First-principles data

Crystal	Space group	Case	Method	Remark	Result
Ca-Ti co-doped h-BN-like AlN (25% Ca, 25% Ti of cation sites), constrained to be planar	-	stress-free, one quasi-random Al24Ca12Ti12N48 cell	r²SCAN+rVV10	-	effective coordination number of N 3.9; mean interatomic distance from N to its bonded neighbors 2.005 Å
α-quartz SiO₂	No. 154	C(O), charge -1, spin 1/2, about C1 symmetry, nucleus: Si with 3 O at 1.64 to 1.65 Å and 1 C at 1.74 Å, 1.74 Å from the atom with the most spin	r²SCAN on HSE06 geometries	-	integrated spin magnetization in the atom's Voronoi volume 0.038 electrons
t-KNbO₃(001) (space group P4mm) between Ru-terminated RuAl(001) electrodes in short circuit	-	17 cation planes thick, ending in NbO2, CsCl-type RuAl strained to fit the film, abrupt single-domain model, at the interface that the polarization points toward	r²SCAN+rVV10	not checked against measurements; the electrode is strained by up to 5.8%	d(outermost film cations–first electrode plane) 1.95 Å; vertical buckling in the electrode's terminating layer at the interface 0.00 Å; Bader charge summed over the near half of the electrode, per interface area 0.21 e/nm²; average Bader charge of the film's outermost O atoms -1.16 e; height of the film's outermost O atom relative to its last cation plane -0.13 Å
HI* → H* + I* on I-precovered Mo(110) (6.2 I atoms/nm²)	-	1.12 nm² cell	harmonic transition-state theory on rev-vdW-DF2	this method missed its lab check on clean surfaces' barriers; any barrier to entering the layer is left out	log10 γ (reaction probability per gas-phase collision with the surface, no blocking by the layer, 300 °C) -0.4